{"formula": "Nb2Se5", "sg": "#65", "xc": "hybrid DFT (HSE06)", "calculated band gap E_g [eV]": 0.00}